Formula  Symmetry  System  Method  Remark  Result
Ag5In4  P-1  (001) surface, 8.8 Å film  PET-OMAD-S (machine-learned potential)  doubtful  surface energy 0.80 J/m2
Al1 Ba1 H1 Sn1  P3m1  -  mTASK  -  theoretical smallest direct gap 1.942 eV
As4 B1 Ga3  P1  -  HISS  -  theoretical widest gap near the Fermi level 1.465 eV; theoretical gap between filled and empty levels 1.465 eV
SrPd2Al  R-3m  (11-20) surface, 8.7 Å film  HSE06  doubtful: it includes the strain energy of another functional's geometry  surface energy 1.00 J/m2
LaAu3Al3  -  (100) film, about 9 Å thick (on the ordered crystal's own axes), with Ga for the outermost Al  PBEsol  -  mean distance to the nearest neighbour 2.636 Å; height between the outermost atoms 6.953 Å; distance from a replaced site to the nearest atom of the rest of the film 2.585 Å
Fe1 Ir4 Ru1  Pmmm  -  MACE-MPA-0 (machine-learned potential)  without LO-TO splitting  top optical phonon 200 cm-1
Al1 La3 Zn2  P4/mmm  (110) surface, 10.4 Å film  PET-OMat-S (machine-learned potential)  -  surface energy 0.65 J/m2
Sr5Ga2Al3Sn  P-6m2  Zn substituting for Ga, 1 in 6  HSE06  doubtful: it includes the strain energy of another functional's geometry  substitution energy 0.65 eV
Mg5 P4 Sr1  P3̄m1  (112̄0) surface, 8.4 Å film  HLE16  -  ionization energy 5.11 eV
alpha-copper(II) pyroarsenate  -  nitrogen incorporated on the oxygen sublattice (N_O) (site 1 of 4), 1 in 28  PBEsol  not the ground state; doubtful: the moment doesn't fit the electron count, so bands are partly filled on this k-mesh  density of states within about 0.4 eV of the Fermi level 0.298 states/eV per atom; spin polarisation near the Fermi level 2.14 %; net spin moment of the cell 3.123 μB; largest spin moment on one atom 0.515 μB
AlB2-type niobium diboride  -  phosphorus incorporated on the boron sublattice (P_B), 1 in 16  r2SCAN+D3(BJ)  -  density of states within about 0.4 eV of the Fermi level 0.365 states/eV per atom
PtV2Se6  C2/m  -  rVV10  -  energy of formation -0.51 eV/atom